NaSnBi2 (space group P4/mmm) by revTPSS → average volume per atom 28.4 Å3/atom
Al1 S1 Se1 Tl1 (space group R3m), neutral Se-on-S antisite, 28 atoms per supercell, pure elements as reference by PBEsol → E<sub>f</sub> 0.25 eV